Compound  Symmetry  System  observed  Theory  Remark  Result
CaHfSiO₅  #15  -  -  HSE  -  average volume per atom 12.7 Å3/atom
YRu₃AlAs  #187  -  -  RPA@r²SCAN  doubtful: it includes the strain energy of another functional's geometry  E_form -0.43 eV atom⁻¹
Hg₃GeO₄  #1  +0.75% biaxial strain in the (100) plane  -  LDA  -  hole effective mass mh* harmonically averaged over directions 1.183 mₑ
BClBrI  #11  -1% biaxial strain in the (010) plane  -  G0W0+BSE  -  electron–hole binding energy of the lowest direct excitonic state 2.540 eV; E_opt (first bright exciton) 5.154 eV; n_BSE(589 nm) 1.718
antimony tritelluride  #164  +3% uniaxial strain along [1-100]  unstrained Sb2Te3 (tetradymite, R-3m): band gap 0.3 eV (298 K)  M05-2X  doubtful  theoretical energy gap 2.35 eV
In₃GaN₃Sb  #156  -  -  rev-vdW-DF2  -  theoretical energy gap 0.00 eV
YSc₂Al₂N₅  #160  -3% biaxial strain in the (0001) plane  -  SevenNet-0 (machine-learned potential)  -  average volume per atom 10.5 Å3/atom
HfAl2F8  C2/m  -2% biaxial strain in the (010) plane  -  SevenNet-0 (machine-learned potential)  -  average volume per atom 13.4 Å3/atom